formula  space group  case  method  remark  result
Ti2Ni-type RhHf2  -  Ti_Hf (6-fold site), substitution level 1/16  HSE12s  -  density of states within about 0.4 eV of the Fermi energy 0.665 states/eV per atom
Ag5InSn  P4/mmm  Sb substituting for Sn, 1 in 4  r2SCAN  -  lattice constant a 4.173 Å; lattice parameter c 8.130 Å; mean dopant-site bond length (CN = 8) 2.883 Å; change in average atomic volume 0.261 %
Al5W2(100) surface  P4/mbm  d_slab = 13.7 Å  vdW-DF-cx  -  workfunction 4.31 eV
La2CoSi  R3m  (11-20) surface, 4.0 Å film  r2SCAN  -  surface formation energy 0.94 J/m²
ReCs2FBr5  I4mm  -  HSE06  not the ground state  lattice constant a 7.711 Å; lattice parameter c 10.89 Å; ρ 4.463 g cm⁻³; mean NN distance 2.685 Å; shortest nearest-neighbor distance 1.935 Å
CuPt-ordered InGaSb2  R3m  (11-20) surface, 6.7 Å film  r2SCAN  -  ionisation energy 4.82 eV
BaSr2CaZr2Ti2O12  R3m  -  r2SCAN  -  harmonic mean of the directional hole effective masses 1.396 mₑ
RuZr4N2  Cmcm  F_N, substitution level 1/8  r2SCAN+SOC  doubtful: it includes the strain energy of another functional's geometry  substitutional energy -0.36 eV
SiTe  Cmc21  sheet, 2 layers  HSE06+D3  -  ionisation energy 4.88 eV
In3Rh7(100) surface  C2/m  d_slab = 13.7 Å  r2SCAN+D3(BJ)+SOC  -  theoretical electronic band gap 0.00 eV
Rb2PoBr6  Fm-3m  -  r2SCAN  -  ΔEf -1.39 eV atom⁻¹
δ′-Ti2N  I41/amd  Mo substituting for Ti, 1 in 20  PBEsol  -  density of states within about 0.4 eV of the Fermi energy 0.499 states/eV per atom
Nb2VMo  F-43m  -  r2SCAN  -  density of states within about 0.4 eV of the Fermi energy 1.171 states/eV per atom
NaLiTiCrSe4  P2/m  -  PBEsol+DMFT  -  long-time d-shell moment in the paramagnet (maximum over sites) 3.402 Bohr magnetons; largest instantaneous d-shell magnetic moment 3.594 Bohr magnetons
La2AsTe(110) surface  P4/mmm  d_slab = 12.5 Å  PBEsol  -  surface formation energy 0.51 J/m²
BaSr2Cu3As3  R32  -  PBEsol+D3  doubtful: it includes the strain energy of another functional's geometry  SrCuAs–BaCuAs mixing energy (P-6m2 endmembers as reference) 10.47 meV per atom